Computed values

Q: What does r2SCAN give for aluminum phosphate (AlPO<sub>4</sub>) (C2/c)?
A: The ΔH<sub>f</sub> is -2.84 eV atom⁻¹.
In the lab, AlPO4 (phase not stated) shows a formation enthalpy of -1733.8 kJ/mol (single crystal, 298 K).

Q: What does r2SCAN give for NiPtZn (Amm2)?
A: The ΔH<sub>f</sub> is -0.32 eV atom⁻¹.

Task: estimate the r2SCAN+rVV10 result for Cs<sub>2</sub>RbAs (P6<sub>3</sub>/mmc).
Answer: ΔH<sub>f</sub> -0.46 eV atom⁻¹

Task: estimate the r2SCAN result for Li6VO5Cl (F-43m).
Answer: ΔH<sub>f</sub> -2.32 eV atom⁻¹

Task: estimate the r2SCAN result for Ho<sub>5</sub>Ir<sub>2</sub>O<sub>12</sub> (C2/m).
Answer: ΔH<sub>f</sub> -2.92 eV atom⁻¹

Task: estimate the r2SCAN result for Ni<sub>5</sub>GaBi (P4/mmm).
Answer: ΔH<sub>f</sub> -0.05 eV atom⁻¹

Q: What does r2SCAN+rVV10 give for KNaThBr<sub>6</sub> (P-31c)?
A: The ΔH<sub>f</sub> is -1.93 eV atom⁻¹.

Task: estimate the r2SCAN result for CaCu<sub>6</sub>As<sub>2</sub> (P4/mmm).
Answer: ΔH<sub>f</sub> -0.28 eV atom⁻¹

Q: What does r2SCAN give for La<sub>2</sub>VIr<sub>3</sub>P<sub>4</sub> (P-4m2)?
A: The ΔH<sub>f</sub> is -1.16 eV atom⁻¹.

Q: What does r2SCAN give for Mn<sub>2</sub>Pd<sub>8</sub>Bi (C2/m)?
A: The ΔH<sub>f</sub> is -0.33 eV atom⁻¹.

Q: What does r2SCAN give for LaSc3S6 (P21/m)?
A: The ΔH<sub>f</sub> is -2.26 eV atom⁻¹.

Task: estimate the r2SCAN+rVV10 result for Ti<sub>2</sub>SbSe<sub>2</sub> (R-3m).
Answer: ΔH<sub>f</sub> -0.94 eV atom⁻¹

Q: What does r2SCAN+U give for CsBa2CoO4 (Cmcm)?
A: The ΔH<sub>f</sub> is -2.10 eV atom⁻¹.

Task: estimate the r2SCAN+rVV10 result for TlPbSbBr6 (P-31c).
Answer: ΔH<sub>f</sub> -0.82 eV atom⁻¹

Q: What does r2SCAN give for Y<sub>3</sub>Pt<sub>2</sub>Zn<sub>3</sub> (P-62m)?
A: The ΔH<sub>f</sub> is -0.80 eV atom⁻¹.

Task: estimate the r2SCAN+rVV10 result for C<sub>12</sub>H<sub>14</sub>N<sub>2</sub>O<sub>3</sub>S (P-1).
Answer: ΔH<sub>f</sub> -0.20 eV atom⁻¹

Q: What does r2SCAN give for EuB<sub>2</sub>Se<sub>4</sub> (I422)?
A: The ΔH<sub>f</sub> is -0.79 eV atom⁻¹.

Q: What does r2SCAN give for PtCuAu<sub>2</sub> (P4/mmm)?
A: The ΔH<sub>f</sub> is -0.04 eV atom⁻¹.

Task: estimate the r2SCAN result for YScS (P3m1).
Answer: ΔH<sub>f</sub> -1.43 eV atom⁻¹

Q: What does r2SCAN+rVV10 give for C<sub>14</sub>H<sub>12</sub>Br<sub>2</sub>O<sub>2</sub> (C2/c)?
A: The ΔH<sub>f</sub> is -0.11 eV atom⁻¹.

Q: What does r2SCAN give for La<sub>6</sub>Pt<sub>2</sub>In (C2/m)?
A: The ΔH<sub>f</sub> is -0.70 eV atom⁻¹.

Q: What does r2SCAN give for Ti<sub>2</sub>Ta<sub>2</sub>In (I4/mmm)?
A: The ΔH<sub>f</sub> is -0.15 eV atom⁻¹.

Q: What does r2SCAN+rVV10 give for C<sub>12</sub>H<sub>12</sub>N<sub>4</sub>O<sub>3</sub> (P-1)?
A: The ΔH<sub>f</sub> is -0.19 eV atom⁻¹.

Q: What does r2SCAN give for ordered ZrGa<sub>0.5</sub>Al<sub>2.5</sub> (Pbam)?
A: The ΔH<sub>f</sub> is -0.50 eV atom⁻¹.